Calculated properties

r2SCAN gives Y3Zn2Ga (110) in P4/mmm, #123 (5.0 Å thick film) a specific surface energy of 1.17 J/m². When CdO (Fm-3m) is measured, the mean surface energy is 0.5 J/m² (rough surface enthalpy from heat of dissolution of powder, heat of solution calorimetry). PET-OMat-S (machine-learned potential) gives the (0001) surface of CdO in P63/m (5.6 Å film) a specific surface energy of 0.57 J/m². PBEsol predicts that Pd2Ni (010) in Immm, #71 (9.2 Å thick film) has a specific surface energy of 2.09 J/m². PBEsol predicts that the (0001) surface of ScFe6Ge4 in R-3m (19.6 Å film) (remark: not the ground state) has a specific surface energy of 1.78 J/m². HISS predicts that ScAgF4 (110) in P21/c, #14 (9.7 Å thick film) (remark: doubtful: it includes the strain energy of another functional's geometry) has a specific surface energy of 0.45 J/m². MACE-MPA-0 (machine-learned potential) gives the (100) surface of NaFeF3 in Pnma (8.5 Å film) a specific surface energy of 0.54 J/m². HSE06 gives the (11-20) surface of V4AlC2P in P-6m2 (5.9 Å film) (remark: doubtful: it includes the strain energy of another functional's geometry) a specific surface energy of 2.94 J/m². HSE06 gives Pd8Au2Te (100) in C2/m, #12 (13.7 Å thick film) (remark: doubtful: it includes the strain energy of another functional's geometry) a specific surface energy of 1.42 J/m².